Li2RhGa (F-43m) (on the lattice of Li2AuGa) was studied in DFT (LDA), where its lowest zone-center optical phonon frequency (negative if imaginary) equals 148.1 cm⁻¹.
rhombohedral ordered GaTe0.5Se0.5 (No. 160) (under biaxial strain of -1.5% in the (0001) plane) was studied in DFT (LDA), where its lowest zone-center optical phonon frequency (negative if imaginary) equals 50.37 cm⁻¹.
trigonal CaZn2P2 (No. 164) (under biaxial strain of +1.5% in the (10-10) plane) was studied in MACE-MPA-0+D3(BJ) (machine-learned potential), where its lowest zone-center optical phonon frequency (negative if imaginary) equals 92.00 cm⁻¹.
MgAl2S2Se2 (R-3m) (-0.8% biaxial strain in the (0001) plane) was studied in MACE-MPA-0+D3(BJ) (machine-learned potential), where its lowest zone-center optical phonon frequency (negative if imaginary) equals 44.84 cm⁻¹.